Zr5MnIn3 (P63/mcm) was studied in DFT (r2SCAN), where its magnetic moment equals 0.00 μB/atom.
Within r²SCAN+U, Ba2Ce2U3O11 (R-3m) (remark: the magnetic order is undecided) is found to have a magnetic moment of 0.44 μB/atom.
Within r²SCAN+U, V2DyCaO6 (P1) (remark: 4f moments left out) is found to have a magnetic moment of 0.30 μB/atom.
Within DFT (PBEsol), VTi5Sb2 (P-4m2) is found to have a magnetic moment of 0.00 μB/atom.
Within DFT (r2SCAN), SnCrTi (I4mm) is found to have a magnetic moment of 0.55 μB/atom.
Within DFT (r2SCAN), TaSr2N3 (C2/c) is found to have a magnetic moment of 0.00 μB/atom.
Within DFT (r2SCAN), Pd3Li13 (P4/m) is found to have a magnetic moment of 0.00 μB/atom.
CoY4LaI8 (P4/m) was studied in r²SCAN+U+rVV10, where its magnetic moment equals 0.00 μB/atom.
TiSc2CuO6 (P2_1/c) was studied in r²SCAN+U, where its magnetic moment equals 0.00 μB/atom.
PdBaTe (P6_3mc) was studied in DFT (PBE), where its magnetic moment equals 0.00 μB/atom.
FeLiF4 (Pbcn) was studied in hybrid DFT (HSE06), where its magnetic moment equals 0.00 μB/atom.
Within vdW-DF3-opt2, KLaF4 (R-3m) is found to have a magnetic moment of 0.00 μB/atom.
NaCl-type lanthanum monoselenide was studied in DFT (PBE), where its magnetic moment equals 0.00 μB/atom.
Within DFT (r2SCAN), Cs13Ag5F19 (P-1) (remark: the magnetic order is undecided) is found to have a magnetic moment of 0.03 μB/atom.
Within DFT (r2SCAN), TlPd2Li (I4/mmm) is found to have a magnetic moment of 0.00 μB/atom.
Within DFT (r2SCAN), NpP2 (I4mm) is found to have a magnetic moment of 0.03 μB/atom.